DFT results

Within DFT-LDA, a neutral Y vacancy (4-fold site) in Y4RuIr [C2/c] (24-atom cell, from the pure elements) (remark: doubtful: it includes the strain energy of another functional's geometry) is found to have a formation enthalpy of 2.9 eV. Within mBEEF, a neutral vacancy on the gallium sublattice (v_Ga) in GaMnV [I4mm, #107] (supercell size: 27 atoms, reference: pure elements) (remark: doubtful: it includes the strain energy of another functional's geometry) is found to have a formation enthalpy of 2.6 eV. Within PET-OMat-S (machine-learned potential), a neutral manganese antisite on the cobalt site (Mn_Co) in CoMnV6 [P4/mmm, #123] (supercell size: 32 atoms, reference: pure elements) is found to have a formation enthalpy of -0.2 eV. A neutral ruthenium antisite on the tungsten site (RuW) in RuWNbTi [Pmmm, #47] (supercell size: 32 atoms, reference: pure elements) was studied in r²SCAN, where its formation enthalpy equals -1.3 eV. Within r²SCAN, a neutral bismuth antisite on the sulfur site (BiS) in BiRhS2 [R-3m, #166] (supercell size: 28 atoms, reference: pure elements) (remark: doubtful) is found to have a formation enthalpy of 2.3 eV. Within r²SCAN, neutral nitrogen at an interstitial site (N_i) in MoNb14Ta [P4/mmm, #123] (supercell size: 32 atoms, reference: pure elements) is found to have a formation enthalpy of -2.8 eV. Within PET-OMat-S (machine-learned potential), a neutral nickel antisite on the bromine site (NiBr) in NiCsC2N2Br [I4/mmm, #139] (supercell size: 28 atoms, reference: pure elements) is found to have a formation enthalpy of 4.7 eV. A neutral vacancy on the niobium sublattice (VNb) (site 2 of 2) in WNb4TiC4 [P-1, #2] (supercell size: 30 atoms, reference: pure elements) was studied in HSE (remark: doubtful: it includes the strain energy of another functional's geometry), where its formation enthalpy equals 4.6 eV. Neutral hydrogen at an interstitial site (H_i) in Al9MoNbTa [Fmm2, #42] (supercell size: 36 atoms, reference: pure elements) was studied in GGA-PBEsol, where its formation enthalpy equals 0.9 eV. Within PET-MAD-S 1.6 (machine-learned potential), a neutral Ag-on-Pd antisite (site 2 of 4) in Pd9AgZn2 [P4/mmm] (48-atom cell, from the pure elements) is found to have a formation enthalpy of 0.3 eV. Within DFT-LDA, a neutral vacancy on the rhodium sublattice (VRh) in B2 RhMn (32-atom simulation cell, Mn-rich chemical potentials) (remark: doubtful: it includes the strain energy of another functional's geometry) is found to have a formation enthalpy of 2.5 eV. Within mBEEF, a neutral V-on-Li antisite (next to 4 Li, 4 N and 2 V) in Li7VN4 [P42/nmc] (48-atom cell, from the pure elements) (remark: doubtful: it includes the strain energy of another functional's geometry) is found to have a formation enthalpy of 2.1 eV.